Within r²SCAN + SOC, rock-salt ErAs (remark: The undoped crystal's own electrons and holes change the coefficient by 10 μV/K or more up to 10²⁰ per cm³ at 300 K, up to 10²¹ at 600 K and up to 10²¹ at 900 K, and the second set's often at heavier doping and lower temperature too. Those values, of which some even have their sign reversed, hang on the overlap, and on giving electrons and holes the same relaxation time. r2SCAN can close a real gap. In the DFT code and without spin-orbit coupling, HSE06 gives these bands no gap) is found to have a number density of carriers of each sign without doping at 300 K of 3.4e+20 cm^-3, a number density of carriers of each sign without doping at 600 K of 3.5e+20 cm^-3 and a number density of carriers of each sign without doping at 900 K of 3.8e+20 cm^-3.